CuKRbBr₄ (space group No. 11) by r2SCAN+rVV10 => E_form -1.3 eV/atom
Ni₂TaHf₃ (space group No. 42) by r2SCAN => E_form -0.3 eV/atom
InZrHf₂B (space group No. 123) by r2SCAN => E_form -0.5 eV/atom
Rb2KTcO4 (space group I-4) by r2SCAN => E_form -1.7 eV/atom
ZrAl₂Ba₃O₈ (space group No. 164) by r2SCAN => E_form -3.3 eV/atom
BeCdSe₂ (space group No. 31) by r2SCAN => E_form -0.8 eV/atom
LaRuAsF (space group P4/nmm) by r2SCAN => E_form -2.1 eV/atom
Zr4AlC2P (space group P-6m2) by r2SCAN => E_form -1.0 eV/atom